First-principles data

Compound & Symmetry & Case & Method & Remark & E_form [eV atom⁻¹] \\
\hline
SrYAgSe3 & Cmcm & - & PET-OMAD-S (machine-learned potential) & - & -1.53 \\
In2Al6As7P & P3m1 & - & SCAN+rVV10 & - & -0.50 \\
Pd2Sn3 & P63/mmc & - & DFT-HSE06 & - & -0.53 \\
zinc zirconate (ZnZrO3) & R3c & - & DFT-r2SCAN & - & -2.86 \\
NbMn8Fe3 & P3m1 & - & SevenNet-0 (machine-learned potential) & - & 0.04 \\
TiVN2 & R-3m & - & DFT-r2SCAN & - & -1.59 \\
CoCu4In7 & Cmm2 & - & DFT-r2SCAN & - & 0.08 \\
CoPdAs & P4/nmm & - & DFT (LDA) & doubtful: it includes the strain energy of another functional's geometry & -0.37 \\
TiPtNi2Ge2 & P4mm & - & DFT-r2SCAN & - & -0.45 \\
Sr4As2ClBr & P-1 & - & DFT-r2SCAN & - & -1.89 \\
L10 CoNi & P4/mmm & started as Cmmm & DFT-PBEsol & - & 0.01 \\
NbMoCo6 & P4/mmm & - & DFT-PBEsol & - & -0.08 \\